Calculated properties

FePtCu (space group Imm2), neutral Fe-on-Cu antisite, 27-atom cell, from the pure elements; r2SCAN+rVV10 (remark: doubtful: it includes the strain energy of another functional's geometry); formation energy 0.22 eV
MgScNi4 (space group F-43m, cubic), neutral Sc-on-Ni antisite (Sc_{Ni}), 24-atom cell, chemical potentials of the pure elements; hybrid DFT (HSE06) (remark: doubtful: it includes the strain energy of another functional's geometry); formation energy 0.61 eV